optB88-vdW gives Cs2AgAuTe2 (space group P-6m2) an E<sub>form</sub> of -0.71 eV/atom.
PBEsol+D3 gives HgZn5S3Se3 (space group P3m1) an E<sub>form</sub> of -0.60 eV/atom.
GGA-PBEsol predicts that cadmium silicon phosphide chalcopyrite (at 1 GPa) (remark: without LO-TO splitting) has a highest phonon wavenumber at q = 0 (without LO–TO splitting) of 485 cm⁻¹.
WC predicts that MgBiO<sub>3</sub> (space group R-3, #148) (+2% biaxial strain in the (10-10) plane) has a V/N of 13.9 Å³/atom.
HISS gives Fe<sub>2</sub>Pd<sub>2</sub>Al (space group R-3m, #166) (on the lattice of Fe2Co2Al) a magnetic moment per atom of 1.30 μB/atom.
GGA-PBEsol gives SnSe<sub>2</sub> (tin diselenide) (space group I-42d, #122) (-4.5% uniaxial strain along [110], other dimensions held) (remark: doubtful: it relaxed to a cell whose proportions differ from the given one's by over 8%) a strain energy of 5.254 meV per atom and a uniaxial stress (tension positive) of -1.415 GPa.
MACE-MPA-0 (machine-learned potential) predicts that Ti2PdAu3 (space group P4mm) (on the lattice of Zr2PdAu3) (remark: without LO-TO splitting) has a highest phonon wavenumber at q = 0 (without LO–TO splitting) of 199 cm⁻¹.
r2SCAN0 predicts that In<sub>5</sub>GaAs<sub>3</sub>P<sub>3</sub> (space group P3m1, #156) has a calculated electronic band gap of 1.58 eV.
GGA-PBEsol gives LiSiNO (space group Pmmn) an incompressibility of 171 GPa.
PET-MAD-S 1.6 (machine-learned potential) gives SrCa<sub>2</sub>PbSe<sub>4</sub> (space group P2/m, #10) an elastic Debye temperature θ<sub>D</sub> of 268.9 K.
GGA-PBEsol gives Sr<sub>4</sub>AsSbBr<sub>2</sub> (space group P2/m, #10) an E<sub>form</sub> of -1.57 eV/atom.
r²SCAN predicts that Y<sub>3</sub>PtNi<sub>2</sub> (space group P4/mmm, #123) has an a-axis lattice constant of 3.403 angstrom, a c-axis length of 10.28 angstrom, a volumetric mass density of 8.077 g/cc and an average nearest-neighbor distance of 2.946 angstrom.
GGA-PBEsol predicts that InScCu<sub>4</sub> (space group F-43m, #216) (remark: without LO-TO splitting) has a highest phonon wavenumber at q = 0 (without LO–TO splitting) of 315 cm⁻¹.
PET-OMat-S (machine-learned potential) gives V<sub>4</sub>FeNi (space group P4/mmm, #123) a V/N of 12.5 Å³/atom.
GGA-PBEsol gives Ga<sub>2</sub>AlAs<sub>3</sub> (space group P3m1, #156) a V/N of 22.7 Å³/atom.
HSE predicts that La<sub>2</sub>Ga<sub>2</sub>TeSe<sub>3</sub> (space group Pm, #6) has a V/N of 25.8 Å³/atom.